rock-salt thorium monocarbide [Fm-3m, no. 225] was studied in rev-vdW-DF2 (remark: doubtful: it includes the strain energy of another functional's geometry), where its heat of formation equals -0.39 eV atom⁻¹. Measurements on it find a formation enthalpy of -125.6 kJ/mol (298 K). Neutral Pd on the Mo site in tetragonal MoPd4 [I4/m, no. 87] (30-atom host supercell, Pd-rich regime) was studied in PET-OMAD-S (machine-learned potential), where its E_f equals -0.19 eV. Within HSE06 hybrid DFT, the neutral Zr vacancy (7-fold site) in hexagonal Zr5Si4 [P6_3/mcm, no. 193] (supercell size: 36 atoms) is found to have a density of states within about 0.4 eV of the Fermi energy of 0.439 states/eV per atom. Within r2SCAN+SOC, Te substituting for P in La8P3NS3 [R-3m] (1 in 6) is found to have a density of states within about 0.4 eV of the Fermi energy of 0.608 states/eV per atom.